Formula	Space group	Case	Functional	γ$_{surf}$ [J/m^2]
BaAg2O2	I41/amd	(101) surface, ending in half a plane of Ag over BaO	r2SCAN	0.78
BaSm2S4	Pnma	(100) surface, ending in Ba over S	r²SCAN+rVV10	0.79
(116)-oriented Al1 As3 In2 surface	I$\bar{4}$m2	terminated by Al1 As3 In2 over Al1 As3 In2	r²SCAN+rVV10	0.77
SrMnSeO6	P312	(11-20) surface, ending in O over O and O	r²SCAN+U	1.04
(100)-oriented zincblende magnesium selenide surface	-	terminated by a half layer of Mg over Se	r²SCAN+rVV10	0.95
(100)-oriented Al3 Co2 Mn1 surface	P4/mmm	terminated by a half layer of MnCo$_2$ over 3 Al	r2SCAN	2.43
(10$\bar{2}$)-oriented Ag1 F6 Ni1 Zn1 surface	C2/c	terminated by F over 2 F, F, AgZnNi and 2 F	r²SCAN+U	0.63
Mg8Ir2Au	C2/m	(201) surface, ending in Mg over Mg and Mg	r2SCAN	0.87
(100)-oriented D03 Fe$_3$Ga surface	-	terminated by a half layer of Fe over FeGa	r2SCAN	2.07
Ba2SeS	R-3m	(10-14) surface, ending in Ba2SeS over Ba2SeS	r²SCAN+rVV10	0.45
(110)-oriented Ag1 Cd2 Ga1 S4 surface	Pmn2$_1$	terminated by Ag over S	r2SCAN	0.36
(001)-oriented Ag2 Ba1 Ge2 surface	I4/mmm	terminated by a half layer of Ba over Ge	r2SCAN	1.01
(100)-oriented N4 P2 Sn1 surface	Cmm2	terminated by a half layer of Sn$_4$N$_4$ over 4 P	r2SCAN	1.32
(10$\bar{1}$2)-oriented Mn1 O9 Sn2 Sr3 surface	P$\bar{3}$m1	terminated by a half layer of O over Sr$_3$MnSn$_2$O$_3$	r²SCAN+U	1.38
(110)-oriented δ-germanium disulfide surface	-	terminated by S over Ge	r²SCAN+rVV10	0.70
KAlH4P4O14	P-1	(010) surface, ending in half a plane of KH2 over O	r²SCAN+rVV10	0.44